* SrScNiAs2 in I-4m2: PET-OMat-S (machine-learned potential) bulk modulus 54 GPa
* SrB2SiO6 in R-3, No. 148: MACE-MPA-0 (machine-learned potential) bulk modulus 133 GPa
* Mg3BeO4 in P63mc, No. 186: PET-OMAD-S (machine-learned potential) bulk modulus 135 GPa
* Ni4CuAl3 in P4/mmm: MACE-MPA-0 (machine-learned potential) bulk modulus 165 GPa
* Sc4O in Pm-3m: MACE-MPA-0 (machine-learned potential) bulk modulus 74 GPa
* ZrPd2Cd in Fm-3m, No. 225: PET-OMAD-S (machine-learned potential) bulk modulus 145 GPa
* CdZn3Se3Te in Pmm2: HISS+SOC bulk modulus 60 GPa
* HfMnFe6Al4 in C2/m, No. 12: MACE-MPA-0 (machine-learned potential) bulk modulus 141 GPa